When GaI4Li2Na (I4/mmm, No. 139) is calculated with GGA-PBEsol, the CBM effective mass is 0.25 mₑ.

When V2Ni (Fmmm) (+2% biaxial strain in the (010) plane) is calculated with r²SCAN-L, the volume per atom is 12.5 A^3/atom.